Calculated properties

crystal  space group  system  method  remark  result
Al7BN8  Cm, No. 8  substitutional Ag on the B site, an ordered alloy  HSE06  -  most positive thermodynamically stable charge state 1 e; lowest stable net charge -2 e
orthorhombic PZO  -  substitutional Fe on the Pb site, on the 4g site with 4 O neighbours at a mean 2.50 Å  HSE06  a charge may not be stable; the carriers may be the host's own; this method missed its lab check  most positive thermodynamically stable charge state 3 e
adatom of Cl on free-standing monolayer ZrNCl (β)  -  -  HSE06  a further charge may be stable  maximum stable defect charge q_max 0.00 e; lower end of the range of stable charges -1 e
α-bismuth(III) selenide  -  interstitial Cu atom  r²SCAN+rVV10 with HSE06 band edges  a lower state may be missing; this method missed its lab check  most positive thermodynamically stable charge state 1 e; lowest stable net charge 0.00 e
MgZn3Se4  P-43m  N on Se's site, an ordered alloy  DD-RSH-CAM  a charge may not be stable; a lower state may be missing; a further charge may be stable; this method missed its lab check  most positive thermodynamically stable charge state 2 e
tetragonal perovskite BTO  -  substitutional Ir on the Ti site  HSE06  the perfect host is probably unstable at 0 K; a charge may not be stable  most positive thermodynamically stable charge state 3 e
BiSbTe3  P2/m, No. 10  substitutional Pb on the Sb site, an ordered alloy  DD-RSH-CAM  this method missed its lab check  most positive thermodynamically stable charge state 0.00 e; lowest stable net charge -1 e
ordered Ga0.25Al0.75P  P-43m, No. 215  interstitial Mo atom, an ordered alloy  DD-RSH-CAM  a lower state may be missing; a further charge may be stable; a charge may not be stable; this method missed its lab check  most positive thermodynamically stable charge state 3 e
ordered AlSb0.125As0.875  F-43m, No. 216  interstitial Li atom, an ordered alloy  HSE06  a lower state may be missing; this method missed its lab check  most positive thermodynamically stable charge state 1 e; lowest stable net charge 0.00 e
YAG garnet  -  substitutional Fe on the Al site, on the 24d site with 4 O neighbours at a mean 1.77 Å  DD-RSH-CAM  the carriers may be the host's own; a charge may not be stable; a further charge may be stable; this method missed its lab check  most positive thermodynamically stable charge state 3 e